First-principles data

[BEEF-vdW] Cd2Al10Ag3Au9Sr6 (space group P2), close pair: density of states N(E) averaged over approximately E_F ± 0.4 eV = 0.476 states/eV per atom
[DFT (PBEsol)] CrRh6Pd intermetallic (space group P4/mmm): density of states N(E) averaged over approximately E_F ± 0.4 eV = 1.166 states/eV per atom, spin polarisation near the Fermi level = 9.92 %, highest spin magnetic moment among all atomic sites = 1.134 μ_B
[SOGGA] tantalum nickel telluride TaNiTe2 (space group Pmna): density of states N(E) averaged over approximately E_F ± 0.4 eV = 0.478 states/eV per atom
[hybrid DFT (HSE06)] AlTa3C2 MAX phase, substitutional Pt impurity at the Al site, 1 in 8: density of states N(E) averaged over approximately E_F ± 0.4 eV = 0.283 states/eV per atom
[hybrid DFT (HSE06)] monoclinic V6C5 (space group C2/m): density of states N(E) averaged over approximately E_F ± 0.4 eV = 0.359 states/eV per atom
[hybrid DFT (HSE06)] Co5IrCu2Al6 intermetallic (space group Pm): density of states N(E) averaged over approximately E_F ± 0.4 eV = 0.309 states/eV per atom, spin polarisation near the Fermi level = -16.36 %, highest spin magnetic moment among all atomic sites = 2.084 μ_B
[TM] Zr3Pt4 intermetallic (space group R-3): density of states N(E) averaged over approximately E_F ± 0.4 eV = 0.656 states/eV per atom
[GAM] CoUSrBaO6 (space group F-43m) (remark: doubtful): density of states N(E) averaged over approximately E_F ± 0.4 eV = 0.605 states/eV per atom, spin polarisation near the Fermi level = -61.17 %
[DFT (PBEsol)] Sr6Ga9Al13Zn2 intermetallic (space group C222), far pair: density of states N(E) averaged over approximately E_F ± 0.4 eV = 0.255 states/eV per atom, energy of the pair relative to the two isolated defects = 0.054 eV
[hybrid DFT (HSE06)] ordered W0.875Mo0.125 (space group R-3m), neutral W vacancy (site 1 of 3), 32-atom cell: density of states N(E) averaged over approximately E_F ± 0.4 eV = 0.360 states/eV per atom
[BLYP] BaAgIn6 (space group P4/mmm), Pd substituting for Ag, 1 in 4: density of states N(E) averaged over approximately E_F ± 0.4 eV = 0.349 states/eV per atom
[r²SCAN+SOC] A15 V3Ir (space group Pm-3n), Pt substituting for V, 1 in 24: density of states N(E) averaged over approximately E_F ± 0.4 eV = 0.778 states/eV per atom
[BEEF-vdW] TiHf5C3N3 (space group P3m1), substitutional O impurity at the N site (site 2 of 3), 1 in 9: density of states N(E) averaged over approximately E_F ± 0.4 eV = 0.259 states/eV per atom
[DFT (r2SCAN)] Ca2PtAu intermetallic (space group Fm-3m): density of states N(E) averaged over approximately E_F ± 0.4 eV = 0.447 states/eV per atom
[r²SCAN+SOC] La3Ag3In intermetallic (space group P-1): density of states N(E) averaged over approximately E_F ± 0.4 eV = 0.992 states/eV per atom
[r²SCAN+D3(BJ)] 4H-Ag (space group P6_3/mmc), substitutional Lu (site 2 of 2), 1 in 36 (remark: doubtful): density of states N(E) averaged over approximately E_F ± 0.4 eV = 0.259 states/eV per atom